Computed values

B2 calcium telluride was studied in HSE06 (remark: without LO-TO splitting), where its highest zone-center phonon frequency equals 82 cm⁻¹.